First-principles data

At the r²SCAN+rVV10 level, the reaction [C8H20NSi]* + HfCp(NMe2)3 → NMe2* + [C8H20NSi]Hf(C5H5)(NMe2)2* (HfCp(NMe2)3 = (cyclopentadienyl)tris(dimethylamido)hafnium) at a full inhibitor layer of butyl(dimethylamino)dimethylsilane (bound by SiMe2(nBu)(NMe2) → SiC8H20N* + ½ H2; 2.0 per nm²), less one molecule per cell, on bare W(110) (1.48 nm² cell) shows a smaller reactive Hf-N separation at the transition state of 3.36 Å, a reacting Hf-N distance at the transition state (longer of two) of 4.79 Å and an interatomic distance between the reacting nitrogen and tungsten atoms at the transition state of 2.03 Å.

According to r²SCAN+rVV10, the reaction HfCp(NMe2)3 → Hf(C5H5)(NMe2)2* + NMe2* (HfCp(NMe2)3 = (cyclopentadienyl)tris(dimethylamido)hafnium) at a full inhibitor layer of diethyl sulfide (bound by Et2S → C4H9S* + ½ H2; 2.7 per nm²), less one molecule per cell, on clean (111) facet of Cu (1.48 nm² cell) (remark: an unconfirmed saddle; the inhibitors move aside, over an unknown barrier) has an interatomic distance between the reacting hafnium and nitrogen atoms at the transition state of 3.07 Å, an interatomic distance between the reacting hafnium and copper atoms at the transition state of 2.99 Å and an interatomic distance between the reacting nitrogen and copper atoms at the transition state of 1.98 Å.

At the r²SCAN+rVV10 level, the reaction Hf(NEtMe)4 → Hf(NEtMe)3* + NEtMe* (Hf(NEtMe)4 = tetrakis(ethylmethylamido)hafnium) at a full inhibitor layer of bis(dimethylamino)dimethylsilane (bound by SiMe2(NMe2)2 → SiC6H17N2* + ½ H2; 1.9 per nm²) on clean (0001) facet of Ru (1.57 nm² cell) (remark: an unconfirmed saddle; the inhibitors move aside, over an unknown barrier) shows an interatomic distance between the reacting hafnium and nitrogen atoms at the transition state of 3.21 Å and an interatomic distance between the reacting nitrogen and ruthenium atoms at the transition state of 2.32 Å.